According to r2SCAN+D3(BJ), SiP (space group P63mc) has a density of states within about 0.2 eV of the Fermi level of 0.274 states/eV per atom, a mean Fermi velocity of 8.068 10⁵ m/s and an energy relative to the R-3m structure of 226.7 meV/atom.
At the DFT-r2SCAN level, Cr2InGaO8 (space group Imm2) shows a formation energy of -1.74 eV per atom.
According to DD-r2SCANH, In2AlGaP3As (space group Cm) (+1% biaxial strain in the (010) plane) has a computed smallest direct gap of 1.772 eV.
According to DFT-HSE06, In4AuSb5 (space group R3m) has a density of states within about 0.2 eV of the Fermi level of 0.340 states/eV per atom.
At the DFT-PBEsol level, SrTe (space group P63/mmc) (3 GPa) shows a volume of 34.1 Å³ per atom.
According to PET-OMat-S (machine-learned potential), Ti2TaAlC2 (space group P63mc) has a shear modulus (Hill average) of 125.9 GPa, a Young's modulus (Hill average) of 303.3 GPa, an elastic constant C11 of 338.2 GPa, an elastic constant C12 of 83.70 GPa, an elastic constant C13 of 93.55 GPa and an elastic constant C33 of 324.1 GPa.
According to DFT (LDA), ordered Hg0.6Zn0.4Te (space group I-4m2) (+2.4% axial strain along [001] at fixed cross-section) has an energy relative to the unstrained cell of 3.462 meV/atom and a uniaxial stress, positive in tension of 1.473 GPa.
At the optB88-vdW level, Zn3PtSn8 (space group Pm-3m) shows a volume of 25.2 Å³ per atom.